crystal & space group & functional & calculated lowest direct bandgap [eV] \\
\hline
KNaO6Ta2 & R3, No. 146 & HSE06 & 6.30 \\
BaHfSe3 & Pnma, No. 62 & HSE06 & 1.62 \\